DFT results

crystal; case; method; enthalpy of solution of Nb substituting for Ti [eV]; Ti-site substitutional solution enthalpy of Nb at solute saturation [eV]; ΔV per Nb-for-Ti substitution [Å^3]
hcp titanium; Nb at infinite dilution; r2SCAN meta-GGA; 0.37; 0.37; 1.2